| Compound | Case | Theory | Remark | Result |
|---|---|---|---|---|
| Ge(111) with a monolayer of H (one on each outermost Ge atom) | etch step (*Ge)GeH3 + *Ge-H → *Ge + *Ge + GeH4(g) (GeH4 leaving, with a neighbour's H; once the site has reacted with 2 H2), lateral cell size: 1.25 nm² | r2SCAN+rVV10 | may include the relief of strain in an etched pit | change in the cell's outward dipole (after the step, with any gaseous product gone, from the surface before the step) -0.01 e Å |
| F-terminated Si0.5Ge0.5(100)-(2×1) with one F per dimer atom | etch step (*GeF)(*Si)2SiF + F2(g) → (*GeF)(*Si)SiF2 + *SiF (F2 breaking the Si-Si back bond), target Si bound before the step to F at 1.59 Å, Ge at 2.47 Å and two Si neighbours at 2.35 and 2.35 Å, 2.35 Å bond severed, in-plane cell area 1.22 nm² | r2SCAN+rVV10 | one random arrangement of the alloy | change in the cell's outward dipole (after the step, with any gaseous product gone, from the surface before the step) -0.03 e Å |
| β-Si3N4(0001) surface with 6.0 OH/nm² and 6.0 NH/nm² | reaction O-H* + InMe3 → O-InMe2* + CH4 (first ligand exchange), computational cell spanning 1.50 nm^2 | r2SCAN+rVV10 | - | change in the cell's outward dipole (at the transition state, from the surface before the step) 0.48 e Å; change in the cell's outward dipole (after the step, with any gaseous product gone, from the surface before the step) 0.72 e Å |
| hydroxylated α-phase Al2O3(0001) at 15.3 bridging OH per nm² | reaction O-H* + Zr(MeCp)2Me(OMe) → O-Zr(MeCp)2(OMe)* + CH4 (first ligand exchange), computational cell spanning 1.37 nm^2 | r2SCAN+rVV10 | - | change in the cell's outward dipole (after the step, with any gaseous product gone, from the surface before the step) -0.52 e Å |
| amorphous Si2N2O surface with 1.7 NH2/nm², 3.4 OH/nm² and 3.4 NH/nm² | etch step (*N)(*O)2Si(NH2) + HF(g) → (*N)(*O)SiF(NH2) + *OH (HF breaking the Si-O back bond, with a neighbouring group of the surface as the proton's relay), site: Si, initial bonds: O 1.63 Å, O 1.64 Å, N 1.71 Å, N 1.72 Å, bond broken: 1.63 Å, cell area: 1.18 nm² | r2SCAN+rVV10 | its edge-sharing tetrahedra may be unusually reactive; one patch of a glass that a learned potential made; one site of one small amorphous model; the surface is metastable, as it has a lower form | change in the cell's outward dipole (with the products adsorbed, from the surface before the step) 0.01 e Å |
| hydroxylated MgO(111), 13.1 bridging OH/nm² | etch step *Mg + *OH + HF(g) + H2O(g) → *Mg-F + H2O(g) + H2O(g) (HF turning OH into H2O, with H2O as the proton's relay), lateral cell size: 0.91 nm² | r2SCAN+rVV10 | - | change in the cell's outward dipole (after the step, with any gaseous product gone, from the surface before the step) -0.14 e Å |
| SiO2 (amorphous, F coverage 4.1 nm⁻²) | etch step (*O)2SiF2 + HF(g) + NH3(g) → (*O)SiF3 + *OH + NH3(g) (HF breaking the Si-O back bond, with NH3 as the proton's relay; once the site has reacted with 1 HF), site: Si, initial bonds: F 1.56 Å, F 1.57 Å, O 1.60 Å, O 1.60 Å, bond broken: 1.60 Å, cell area: 1.45 nm² | r2SCAN+rVV10 | one patch of a glass that a learned potential made; one site of one small amorphous model; the surface is metastable, as it has a lower form | change in the cell's outward dipole (after the step, with any gaseous product gone, from the surface before the step) 0.14 e Å |
| hydroxylated monoclinic ZrO2(-111) at 2.3 terminal OH nm⁻², 2.3 bridging OH nm⁻² and 2.3 H2O nm⁻² | etch step *Zr + *OH + HF(g) + HF(g) → *Zr-F + HF(g) + H2O(g) (HF turning OH into H2O, with a second HF as the proton's relay), lateral cell size: 1.33 nm² | r2SCAN+rVV10 | the saddle covers only a later part of the step | change in the cell's outward dipole (at the transition state, from the surface before the step) 0.06 e Å |
| otherwise hydrogen-covered (0001) face of 4H-SiC | reaction F* + H* → HF(g) (recombinative desorption) at two neighbouring top atoms (Si-F and Si-H), computational cell spanning 0.98 nm^2 | r2SCAN+rVV10 | - | change in the cell's outward dipole (after the step, with any gaseous product gone, from the surface before the step) 0.06 e Å |
| AlN(10-10) with coadsorbed NH2 (one on each surface Al) and H (one on each surface N) | etch step *Al + *NH + HF(g) + HF(g) → *Al-F + *NH-H + HF(g) (HF splitting its H-F bond over Al and NH, with a second HF as the proton's relay), lateral cell size: 0.93 nm² | r2SCAN+rVV10 | other bonds change too; the saddle covers only a later part of the step | change in the cell's outward dipole (at the transition state, from the surface before the step) -0.05 e Å |
| fluorinated anatase TiO2(101) (5.2 terminal F nm⁻², 5.2 bridging F nm⁻²) | etch step *TiF + HF(g) → *TiF-F + H (on 1 O), where F is shared with Ti (HF splitting its H-F bond), at a site with one Ti that starts bonded to O at 1.86, O at 1.93, O at 1.93, O at 1.96, O at 2.00 and F at 1.98 Å, 1.16 nm² cell | r2SCAN+rVV10 | the product has a lower form | change in the cell's outward dipole (with the products adsorbed, from the surface before the step) 0.07 e Å |
| Si(110) with a monolayer of H (one on each outermost Si atom) | etch step (*Si)(*SiH)2SiH + H2O(g) + NH3(g) → (*Si)(*SiH)2Si(OH) + H2(g) + NH3(g) (H2O replacing H, with NH3 as the proton's relay), lateral cell size: 1.25 nm² | r2SCAN+rVV10 | - | change in the cell's outward dipole (at the transition state, from the surface before the step) 0.98 e Å; Hirshfeld charge of the reacting Si atom (at the transition state) 0.12 e; Hirshfeld charge of the reacting O atom (at the transition state) -0.28 e; Hirshfeld charge of the reacting N atom (at the transition state) -0.07 e; change in the cell's outward dipole (after the step, with any gaseous product gone, from the surface before the step) -0.05 e Å |